Calculations on tetragonal TmAu<sub>2</sub> (I4/mmm) with r²SCAN yield a formation enthalpy of -0.97 eV atom⁻¹. With band alignment in G0W0 (on r²SCAN's bands), we obtain for the trigonal LiHgGaF<sub>6</sub> (10-10) surface (P-31c) a quasiparticle ionisation energy (IE) from G_0W_0 of 10.89 eV and an EA (G0W0, most stable surface) of 4.36 eV. With r²SCAN, we obtain for Ba1 Hf1 S9 Si3 (P-6c2, #188) a total magnetic moment per atom of 0.00 μB per atom. Calculations on orthorhombic PaGe<sub>2</sub> (Fddd) with r²SCAN (remark: the magnetic order is undecided) yield a maximum local magnetic moment of 0.23 μ_B, a magnetisation μ<sub>0M</sub> of 0.06 T, a magnitude of the spin polarisation P at the Fermi energy of 36 % and a lowest energy among non-FM spin configurations, referenced to FM of 1 meV per magnetic atom. With r²SCAN, we obtain for the tetragonal NaGaSe<sub>2</sub> (110) surface (I4/mcm) a specific surface energy of 0.19 J/m². With r²SCAN+rVV10, we obtain for hexagonal HgBe<sub>3</sub>Te<sub>4</sub> (P6<sub>3</sub>mc) a total magnetic moment per atom of 0.00 μB per atom. With HSE06, we obtain for monoclinic K<sub>3</sub>Bi<sub>2</sub>(PO<sub>4</sub>)<sub>3</sub> (C2/c) a calculated band-gap energy of 5.33 eV. Calculations on rhombohedral SnGeF<sub>6</sub> (R-3) (no spin) with r²SCAN yield a calculated band-gap energy of 3.87 eV. With r²SCAN, against HSE06's band edges, we obtain for H<sub>i</sub> in triclinic Bi<sub>3</sub>VO<sub>7</sub> (P-1) a position of the defect's donor level below E<sub>CBM</sub> of 0.89 eV, a distance of the deepest charge transition level from the closer band edge of 0.89 eV, an energy of the defect's acceptor level (E<sub>VBM</sub> = 0) of 2.94 eV and a ΔE<sub>form</sub>(H_i, q = +1, E<sub>F</sub> = E<sub>VBM</sub>) for a H<sub>2</sub> gas reservoir of -1.73 eV. With r²SCAN+rVV10, we obtain for trigonal NiGa<sub>2</sub>Se<sub>4</sub> (P-3m1) a density of 5.42 g/cm^3, a decomposition energy ΔE<sub>d</sub> (compound minus competing phases) of -12 meV per atom and a cohesive energy of the solid of 3.72 eV atom⁻¹. Calculations on tetragonal GeS (P4<sub>2</sub>/n) with r²SCAN+rVV10 yield a total magnetic moment per atom of 0.00 μB per atom. When AgI (cubic) is measured, the band gap is 2.8 eV. When AgI (iodargyrite, P63mc) is measured, the density is 5.69 g/cm³ (measured specific gravity). When AgI (wurtzite, P63mc) is measured, the band gap is 2.8 eV (300 K). Calculations on trigonal AgI (P-3m1) with HSE06+D3 yield a calculated minimum direct energy gap of 2.52 eV, a calculated SOC-corrected band gap of 2.19 eV, a density of 6.34 g/cm^3 and a decomposition energy ΔE<sub>d</sub> (compound minus competing phases) of 18 meV per atom.